Calculated properties

| formula | space group | theory | remark | result | observed |
|---|---|---|---|---|---|
| O9SiV4 | Pc | r2SCAN+U | - | bulk modulus B 124 GPa | - |
| alpha-MoSi2 | I4/mmm | the RPA on formation and cohesion (on r2SCAN's orbitals) | - | RPA energy of formation ΔE_f -0.44 eV per atom; RPA cohesive energy 5.53 eV per atom | formation enthalpy = -131.9 kJ/mol (298 K) |
| Ge2SnZr | Cmcm | r²SCAN | - | computed band gap 0.00 eV | - |
| Ba2CrNb4O9 | Pmmm | r²SCAN | - | modulus of rigidity (G) 115 GPa; E-modulus 287 GPa | - |
| Ag2CuHf | P4/nmm | r²SCAN | the magnetic order is undecided | maximum atomic magnetic moment μ_max 0.12 μ_B; saturation magnetisation μ_0M_s 0.02 T; abs((N_↑ − N_↓)/(N_↑ + N_↓)) at E_F 7 % | - |
| LaO6Ra2Ta | R-3 | r²SCAN | - | formation enthalpy -3.32 eV per atom | - |
| CoNiO4Y | P21/m | r2SCAN+U | - | volume per atom 10.8 Å³/atom | - |
| Al3OsPa2 | P63/mmc | r²SCAN | - | maximum atomic magnetic moment μ_max 0.30 μ_B; saturation magnetisation μ_0M_s 0.08 T; abs((N_↑ − N_↓)/(N_↑ + N_↓)) at E_F 23 %; energy of the lowest non-ferromagnetic order relative to the ferromagnetic state 4.6 meV per magnetic atom | - |
| AgGaS2 | I4/mcm | HSE | - | computed band gap 1.77 eV | AgGaS2 (I-42d): band gap = 2.56 eV |
| AlGeSe | R-3m | DD-r2SCANH with spin-orbit coupling | - | computed band gap 1.57 eV | - |
| S4SnZr | C2/m | r2SCAN+rVV10 | - | formation enthalpy -1.01 eV per atom | - |
| AcZr5Ga3 | Immm | r²SCAN | - | volume per atom 22.8 Å³/atom | - |